At the vdW-DF2 level, Sc5Pd4Au (P4/mmm) shows a density of states within about 0.2 eV of the Fermi level of 0.780 states/eV per atom.
At the HSE level, the (010) face of Mn₂Rh₃Si (Cmmm) (6.3 Å film) shows a density of states within about 0.2 eV of the Fermi level of 0.299 states/eV per atom, a spin polarisation near the Fermi level of 9.60 % and a largest spin moment on one atom of 4.412 μB.
According to r²SCAN, the (10-10) face of Ti₂Al (P-62m) (8.7 Å film) has a density of states within about 0.2 eV of the Fermi level of 0.761 states/eV per atom.
According to GGA-PBEsol, the (110) face of TiV₅ (C2/m) (14.5 Å film) has a density of states within about 0.2 eV of the Fermi level of 1.495 states/eV per atom.
At the GGA-PBEsol level, the (110) face of PtPdTe₄ (C2/m) (11.9 Å film) shows a density of states within about 0.2 eV of the Fermi level of 0.499 states/eV per atom.
At the HSE level, PdAu₃Al (C2/m) shows a density of states within about 0.2 eV of the Fermi level of 0.238 states/eV per atom.
At the HSE level, the (010) surface of HfIn2 (Cmmm) (13.5 Å film) shows a density of states within about 0.2 eV of the Fermi level of 0.302 states/eV per atom.
At the HSE level, a thin film exposing the (110) face of Y₂NiIn (about 7 Å thick (on the ordered crystal's own axes), with Ga for the outermost In) shows a density of states within about 0.2 eV of the Fermi level of 0.608 states/eV per atom.
According to HSE, the (110) surface of Y5AuCu4 (P4/mmm) (9.8 Å film) has a density of states within about 0.2 eV of the Fermi level of 0.726 states/eV per atom.
At the HSE level, the (010) face of HfNb₂MoC₄ (C2/m) (7.9 Å film) shows a density of states within about 0.2 eV of the Fermi level of 0.335 states/eV per atom.
According to r²SCAN, Ag₄Cu (P4/nmm) has a density of states within about 0.2 eV of the Fermi level of 0.272 states/eV per atom.
At the r2SCAN+SOC level, the (001) face of In₄SnTe₅ (I4/mmm) (15.5 Å film) shows a density of states within about 0.2 eV of the Fermi level of 0.423 states/eV per atom.
At the HSE level, a (0001) film of Ru4Co (about 11 Å thick ({111} on the underlying cubic axes), with Ir for the outermost Ru) shows a density of states within about 0.2 eV of the Fermi level of 0.591 states/eV per atom, a spin polarisation near the Fermi level of -1.00 % and a largest spin moment on one atom of 2.142 μB.
At the WC level, the (11-20) face of Rh₃NiAl₆ (P3m1) (6.2 Å film) shows a density of states within about 0.2 eV of the Fermi level of 0.542 states/eV per atom.
According to HSE, MgTbNi (Cmcm) has a density of states within about 0.2 eV of the Fermi level of 0.496 states/eV per atom, a spin polarisation near the Fermi level of -1.73 % and a largest spin moment on one atom of 6.093 μB.
According to GGA-PBEsol, the (100) surface of CaScTaIr2 (I-4m2) (8.7 Å film) has a density of states within about 0.2 eV of the Fermi level of 0.864 states/eV per atom.
According to DFT-LDA, the (010) face of Y₂NiSi₂ (C2/m) (8.3 Å film) has a density of states within about 0.2 eV of the Fermi level of 0.869 states/eV per atom.
At the r²SCAN level, the (100) face of In₁₀Sn₄Bi (I4/m) (11.2 Å film) (remark: doubtful) shows a density of states within about 0.2 eV of the Fermi level of 0.305 states/eV per atom.
At the r²SCAN level, RuCo₂Ni₂ (C2/m) shows a density of states within about 0.2 eV of the Fermi level of 1.066 states/eV per atom, a spin polarisation near the Fermi level of -44.09 % and a largest spin moment on one atom of 1.954 μB.
According to r2SCAN+SOC, the (001) face of Pt₂Ag₃ (P4₂/m) (8.0 Å film) has a density of states within about 0.2 eV of the Fermi level of 0.684 states/eV per atom.
According to DFT-LDA, CaHf₄Zn₅ (P4/mmm) has a density of states within about 0.2 eV of the Fermi level of 0.456 states/eV per atom.
According to HSE, Pt₈Ni (I4/mmm) has a density of states within about 0.2 eV of the Fermi level of 0.793 states/eV per atom, a spin polarisation near the Fermi level of -33.22 % and a largest spin moment on one atom of 1.268 μB.
At the GGA-PBEsol level, the (0001) face of Pd₃In (P6₃/mmc) (11.3 Å film) (remark: doubtful) shows a density of states within about 0.2 eV of the Fermi level of 0.798 states/eV per atom.
According to r²SCAN, the (110) face of Ir₃Rh₂ (I4/mmm) (5.7 Å film) has a density of states within about 0.2 eV of the Fermi level of 1.341 states/eV per atom.